First-principles data

crystal	space group	system	functional	remark	result
strontium indate (SrIn2O4)	P21/m	-	r2SCAN	-	median energy of optical excitations 8.784 eV
Hf5N2	P-1	Bi_Hf (site 3 of 3), substitution level 1/20	HSE06	-	substitutional energy 3.7 eV
CoNi4Rh4	I4/mmm	(100)-oriented surface, 7.6-Å-thick slab	PBEsol	-	calculated band gap Eg 0.0 eV
Mg2Pd3Sn	P-3m1	(11-20)-oriented surface, 11.3-Å-thick slab	HSE03	-	vacuum work function 4.3 eV
CuPdSc	Cmcm	(100)-oriented surface, 8.5-Å-thick slab	r²SCAN+D3(BJ)-ATM	-	DOS within ~0.2 eV of EF 0.602 states/eV per atom
Ag2HfS6Ti2	P-31m	-	MACE-MPA-0 (machine-learned potential)	-	Voigt–Reuss–Hill shear modulus 13.45 GPa; modulus of elasticity (Hill average) 37.91 GPa; elastic modulus C11 111.3 GPa; elastic modulus C12 40.67 GPa; elastic modulus C13 53.10 GPa; elastic modulus C33 110.9 GPa
Br5ClO6Os3	Fmm2	-	rev-vdW-DF2	doubtful: it relaxed to a cell whose proportions differ from the given one's by over 8%	heat of formation -0.8 eV/atom
lithium hafnium chloride (Li2HfCl6)	-	S_Cl in a sheet, substitution level 1/24	PBEsol	-	E_vac − E_CBM 6.6 eV
Mg3MoN4	C2/m	-	AM05	doubtful: it includes the strain energy of another functional's geometry	heat of formation -0.9 eV/atom
Al2AsB2P3	P3m1	-	r2SCAN	-	heat of formation -0.2 eV/atom
Ag2Al	P4/nmm	(100)-oriented surface, 10.0-Å-thick slab	r2SCAN	-	mean distance to the closest neighbouring atom 2.783 Å; slab thickness between the outermost nuclei 8.406 Å; shortest interatomic distance 2.746 Å
Hf2S3Zr4	P-1	-	AM05	doubtful: it includes the strain energy of another functional's geometry	heat of formation -1.1 eV/atom